DFT results

| Crystal | Symmetry | Case | Theory | Remark | Result | lab value |
|---|---|---|---|---|---|---|
| rhombohedral V2S3 | R-3c | at p = 4 GPa | PET-MAD-S 1.6 (machine-learned potential) | - | frequency of the lowest Γ-point optical mode (negative values denote imaginary frequencies) 161.6 cm⁻¹ | - |
| tetragonal VZn3Cu2 | P4/mmm | - | HSE | - | average volume per atom 13.2 Å^3/atom | - |
| rhombohedral FrPtF6 | R-3m | (0001)-plane biaxial strain: +1% | PET-MAD-S 1.6 (machine-learned potential) | doubtful: it relaxed to a cell whose proportions differ from the given one's by over 8%; without LO-TO splitting | top zone-centre optical mode 627 cm⁻¹ | - |
| orthorhombic CuHg2AlSe2S2 | Fmm2 | - | HSE | - | average electron effective mass 0.12 m0 | - |
| monoclinic BaHBrCl | Pm | +1% (001) biaxial strain, out-of-plane dimension fixed | WC | - | elastic strain energy 1.275 meV/atom; average in-plane stress (tensile positive) 0.740 GPa | - |
| zinc-blende BeSe | F-43m | - | DD-RSH-CAM | - | calculated electronic band gap 3.93 eV | band gap = 4.2 eV |
| orthorhombic MgVO3 | Cmcm | under uniaxial strain of -3% in the [001] direction | rSCAN | - | net magnetization 0.20 μB per atom | - |
| Cs2POF5 | I4mm | - | MS-PBEl | - | average electron effective mass 0.58 m0 | - |
| cubic V4SnTe8 | F-43m | - | LDA | - | net magnetization 0.32 μB per atom | - |
| tetragonal RbAuSe2 | P4/mbm | - | SevenNet-l3i5 (machine-learned potential) | - | average volume per atom 31.1 Å^3/atom | - |
| tetragonal TiAg2Zn | I4/mmm | - | WC | doubtful: it includes the strain energy of another functional's geometry | formation energy per atom -0.04 eV atom⁻¹ | - |
| orthorhombic GaAl4N5 | Imm2 | - | r²SCAN | - | unit-cell parameter a 3.108 angstrom; b-axis length 15.54 angstrom; c-axis length 4.393 angstrom; mass density 3.877 g/cm³; average nearest-neighbor distance 1.893 angstrom; distance from gallium to the closest atom in its first coordination shell 1.943 angstrom | - |